formula  case  functional  remark  transition-state destabilisation relative to the clean surface, both energies referenced to the gas (positive = less stable) [eV]
the reaction MoO2F2* → MoOF2* + O* on Mo(110) precovered with 3.6 C2H5 per nm²  1.12 nm² cell  r2SCAN+rVV10//rev-vdW-DF2  the same calculation in rev-vdW-DF2 missed its lab check on clean surfaces' barriers; the layer rearranges into a higher form than its reference, and a lower one may exist; the clean surface was searched harder than the layer  0.17
the reaction Ir(EtCp)(cod)* → Ir(EtCp)* + cod* on Ir(211) precovered with 1.1 (EtCp) per nm²  1.82 nm² cell, cod: 1,5-cyclooctadiene  rev-vdW-DF2  this method missed its lab check on clean surfaces' barriers; the layer rearranges into a higher form than its reference, and a lower one may exist; close to its periodic image, so may depend on the cell's size; the search may have missed a lower arrangement of the layer; the clean surface was searched harder than the layer; only an estimate, as no saddle converged  0.89
reaction Ru(hfac)2(CO)2* → Ru(CF3C(O)CC(CF3)O)(hfac)(CO)2* + H* on Ru(0001) precovered with 23.9 B per nm²  1.59 nm² cell, hfac: hexafluoroacetylacetonate  r2SCAN+rVV10//rev-vdW-DF2  the same calculation in rev-vdW-DF2 missed its lab check on clean surfaces' barriers; the barrier may be too high, as the path starts above the reactants' lowest state; the search may have missed a lower arrangement of the layer; the clean surface was searched harder than the layer  3.20